| formula | symmetry | functional | result |
|---|---|---|---|
| La2Ni3GaGe4 | P-4m2 | r2SCAN | unscreened Drude plasma energy 4.30 eV; lowest unscreened intraband plasma energy over electric-field directions 2.50 eV; ħω of the lowest plasmon 15.12 eV; total solar absorptance of an opaque surface 46 %; daylight transmittance of a 10 nm film 29 %; hyperbolic bandwidth 0.00 eV |
| YRhSi | P4/nmm, No. 129 | r2SCAN | unscreened Drude plasma energy 3.26 eV; lowest unscreened intraband plasma energy over electric-field directions 3.05 eV; ħω of the lowest plasmon 16.40 eV; total solar absorptance of an opaque surface 47 %; daylight transmittance of a 10 nm film 30 %; hyperbolic bandwidth 0.00 eV |
| YInGe2 | P4/mmm | r2SCAN | unscreened Drude plasma energy 7.84 eV; lowest unscreened intraband plasma energy over electric-field directions 7.27 eV; ħω of the lowest plasmon 14.48 eV; Q_LSP (−ε′/ε″) at 633 nm 1.0; total solar absorptance of an opaque surface 24 %; daylight transmittance of a 10 nm film 23 % |
| LaZnAl3 | I4mm, No. 107 | r2SCAN | unscreened Drude plasma energy 3.45 eV; lowest unscreened intraband plasma energy over electric-field directions 3.09 eV; ħω of the lowest plasmon 13.49 eV; total solar absorptance of an opaque surface 38 %; daylight transmittance of a 10 nm film 16 %; hyperbolic bandwidth 0.00 eV |
| Ca2RhCu3Ga4 | P-4m2, No. 115 | r2SCAN | unscreened Drude plasma energy 4.89 eV; lowest unscreened intraband plasma energy over electric-field directions 2.85 eV; ħω of the lowest plasmon 13.49 eV; Q_LSP (−ε′/ε″) at 633 nm 1.0; total solar absorptance of an opaque surface 30 %; daylight transmittance of a 10 nm film 32 % |
| Ca3Pt4As4 | Pmmm | r2SCAN | unscreened Drude plasma energy 2.92 eV; lowest unscreened intraband plasma energy over electric-field directions 2.38 eV; ħω of the lowest plasmon 14.42 eV; Q_LSP (−ε′/ε″) at 633 nm 0.04; total solar absorptance of an opaque surface 52 %; daylight transmittance of a 10 nm film 40 % |
| CrMnRhZn | F-43m | r2SCAN | unscreened Drude plasma energy 4.62 eV; ħω of the lowest plasmon 9.05 eV; Q_LSP (−ε′/ε″) at 633 nm 0.05; total solar absorptance of an opaque surface 44 %; daylight transmittance of a 10 nm film 29 %; interband ε2 averaged over 800–2500 nm 30 |
| TaPt8Zn2 | C2/m, No. 12 | r2SCAN | unscreened Drude plasma energy 3.11 eV; lowest unscreened intraband plasma energy over electric-field directions 2.84 eV; total solar absorptance of an opaque surface 38 %; daylight transmittance of a 10 nm film 16 %; hyperbolic bandwidth 0.00 eV; interband ε2 averaged over 800–2500 nm 51 |